1. CH3CH2I adsorbed on Ir(111) precovered with 2.9 CH2CHCH2 per nm², 1.03 nm² cell: rev-vdW-DF2 (remark: this method missed its lab check on clean surfaces) adsorption energy (negative if bound) -0.82 eV, change in adsorption energy from the clean surface (positive if weaker) 0.35 eV
2. N2H4 on EtCp-precovered Ru(10-15) (1.8 EtCp/nm²), 1.69 nm² cell: r2SCAN+rVV10//rev-vdW-DF2 (remark: the same calculation in rev-vdW-DF2 missed its lab check on clean surfaces) adsorption energy (negative if bound) -1.58 eV
3. CH3OH adsorbed on Mo(110) precovered with 7.1 CO per nm², 1.12 nm² cell: r2SCAN+rVV10//rev-vdW-DF2 (remark: the same calculation in rev-vdW-DF2 missed its lab check on clean surfaces) adsorption energy (negative if bound) -1.27 eV, change in adsorption energy from the clean surface (positive if weaker) -0.31 eV